Pt substituting for Rh (9-fold site) in YRh4Ga6 in P-6m2 (1 in 12) was studied in SCAN+rVV10 (remark: doubtful: it includes the strain energy of another functional's geometry), where its energy of substitution equals -0.55 eV.

Within SevenNet-l3i5+D3(BJ) (machine-learned potential), Li4Ge2S5O in Cm (remark: doubtful: it includes the strain energy of another functional's geometry) is found to have an E_form of -1.09 eV atom⁻¹.

NaYSSe in R3m was studied in hybrid DFT (HSE06), where its unit-cell parameter a equals 4.046 Å, its unit cell dimension c equals 20.43 Å, its crystal density equals 3.834 g/cc, its average nearest-neighbor distance ⟨dNN⟩ equals 2.833 Å and its minimum atomic pair distance r_min equals 2.756 Å.

Within r2SCAN+rVV10, a Pd_S center (site 8 of 8) in AsS2 in P2_1 (1/16 substitution) is found to have a unit-cell parameter a of 7.246 Å, a unit-cell edge length b of 9.849 Å, a unit cell dimension c of 7.800 Å, an average distance from the impurity site to its closest neighbour of 2.317 Å and a volume change per atom of -1.623 %.

Within PET-OMat-S (machine-learned potential), a Pt_Ni center in NiP2 in Pnnm (1/8 substitution) is found to have an energy of substitution of -0.56 eV.

Within DFT (PBEsol), Sr4Mg3Al in P4/mmm (remark: without LO-TO splitting) is found to have a highest-frequency Γ mode without LO–TO splitting of 182 cm^-1.

Within BLYP+D3, a neutral V_Cd center (6-fold site) in CdZnSiO4 in Cm (28-atom simulation cell) is found to have a highest spin magnetic moment among all atomic sites of 0.262 μB.

the (11-20) CrMo3C2N2 surface in P3m1 (t_film = 4.2 Å) was studied in SevenNet-l3i5 (machine-learned potential), where its surface energy per unit area equals 2.34 J/m².

Mg2Mn2Te3Se in Fmm2 was studied in PBEsol+DMFT (remark: not the ground state), where its computed band gap Eg equals 2.38 eV.

A Zn_Ni center (site 3 of 4) in MoNi9Al2 in P4/mmm (1/36 substitution) was studied in DFT (r2SCAN) (remark: doubtful: the average over energy may be far from the value at the Fermi level itself, and can even change the other way), where its DOS within ~0.4 eV of EF equals 0.622 states/eV per atom.

Within DFT (PBEsol), a La_Mo center in beta-MoGe2 in I4/mmm (1/9 substitution) is found to have an energy of substitution of 2.31 eV.

the (11-20) CsCaSbBr6 surface in P312 (t_film = 7.3 Å) was studied in optB88-vdW, where its IP equals 6.86 eV.

Within rSCAN, YIr3Al2 in P6/mmm is found to have a DOS within ~0.4 eV of EF of 0.576 states/eV per atom.

A boron dopant on a zinc site in Mg₅ZnO₆ in R32 (1/4 substitution) was studied in hybrid DFT (HSE06) (remark: doubtful: it includes the strain energy of another functional's geometry), where its energy of substitution equals 2.07 eV.

SrZrPI in R3m was studied in HSE12, where its computed band gap Eg equals 0.00 eV.

Within PBEsol+D3(BJ), LiHTe in Pmc2_1 (remark: doubtful: it includes the strain energy of another functional's geometry) is found to have an E_form of -0.36 eV atom⁻¹.

Within hybrid DFT (HSE06), the (110) Sc2ZnGa surface in Fm-3m (t_film = 7.0 Å) is found to have a computed band gap Eg of 0.00 eV.

Within rMS-RPBEl, NbRu3 in P6_3/mmc (remark: doubtful: it includes the strain energy of another functional's geometry) is found to have an E_form of -0.13 eV atom⁻¹.

Sn substituting for Pt in PtMn in P4/mmm (1 in 16) was studied in DFT (r2SCAN) (remark: doubtful: the run may have ended in a false, metastable or unconverged electronic or spin state), where its DOS within ~0.4 eV of EF equals 0.340 states/eV per atom and its highest spin magnetic moment among all atomic sites equals 4.100 μB.

Ga substituting for Au (next to 10 Au and 2 Sn) in Au5Sn in R32 (5% Ga) was studied in DFT (PBEsol), where its unit-cell parameter a equals 5.110 Å, its unit cell dimension c equals 14.23 Å, its average nearest-neighbor distance at the 12-coordinate dopant site equals 2.924 Å and its volume change per atom equals 0.081 %.

YMoO3 in Pnma was studied in PET-OMat-S (machine-learned potential) (remark: not the ground state), where its atomic volume equals 12.8 Å³/atom.

Within DFT (r2SCAN), Ta2W2C3Si in C2/m (remark: doubtful: it includes the strain energy of another functional's geometry) is found to have an E_form of -0.06 eV atom⁻¹.

A (100)-cut slab of RhNi3 (approximately 8 Å in thickness, {0001}-oriented in the parent hexagonal frame, palladium in place of the outermost nickel) was studied in MGGAC, where its computed band gap Eg equals 0.00 eV.

The (11-20) surface of CrIr in P-6m2 (6.6 Å film) was studied in DFT (r2SCAN) (remark: doubtful: the cells may be in different spin or electronic states, so their differences needn't come from the stated change), where its surface energy per unit area equals 3.25 J/m².